DFT results

We ran HSE06 + SOC on conduction electrons in GeIn3O6 (space group Cmc2_1) and found that its S (600 K, doping 1e+18 cm⁻³) is -2 μV/K, its S (600 K, doping 1e+19 cm⁻³) is -2 μV/K, its S (600 K, doping 1e+20 cm⁻³) is -2 μV/K and its S (600 K, doping 1e+21 cm⁻³) is 0 μV/K.
When free holes in thallium holmium selenide (TlHoSe2) (space group R-3m) is calculated with HSE06 hybrid DFT, the S (600 K, doping 1e+18 cm⁻³) is 424 μV/K, the S (600 K, doping 1e+19 cm⁻³) is 232 μV/K and the S (600 K, doping 1e+20 cm⁻³) is 84 μV/K.
When free holes in intermetallic RhIn3 (space group P4_2/mnm) is calculated with HSE06 + SOC, the S (600 K, doping 1e+18 cm⁻³) is -4 μV/K, the S (600 K, doping 1e+19 cm⁻³) is -4 μV/K, the S (600 K, doping 1e+20 cm⁻³) is -5 μV/K and the S (600 K, doping 1e+21 cm⁻³) is -11 μV/K.
We ran r²SCAN + SOC on holes in Cu2InGaTe2Se2 (space group C2) (remark: The undoped crystal's own electrons and holes change the coefficient by 10 μV/K or more up to 10¹⁹ per cm³ at 600 K and up to 10¹⁹ at 900 K, and the second set's often at heavier doping and lower temperature too. Those values, of which some even have their sign reversed, hang on the gap, and on giving electrons and holes the same relaxation time. r2SCAN usually makes a gap too narrow. HSE06 gives these bands a gap of 0.84 eV) and found that its S (600 K, doping 1e+18 cm⁻³) is 7 μV/K, its S (600 K, doping 1e+19 cm⁻³) is 359 μV/K, its S (600 K, doping 1e+20 cm⁻³) is 207 μV/K and its S (600 K, doping 1e+21 cm⁻³) is 95 μV/K.